{"compound": "BaNiGe", "space_group": "Pnma", "system": "(100) surface, 5.9 Å film", "method": "DFT (PBEsol)", "E_surf [J m-2]": 0.61}
{"compound": "rutile CrO2(100) surface", "system": "4.4 Å film", "method": "vdW-DF-cx", "E_surf [J m-2]": 1.37}
{"compound": "K2SbBr5(100) surface", "space_group": "C2", "system": "11.8 Å film", "method": "DFT-LDA", "remark": "doubtful: it includes the strain energy of another functional's geometry", "E_surf [J m-2]": 0.17}
{"compound": "Pd3Te2(110) surface", "space_group": "Cmcm", "system": "14.8 Å film", "method": "HSE06 hybrid DFT", "remark": "doubtful: it includes the strain energy of another functional's geometry", "E_surf [J m-2]": 0.63}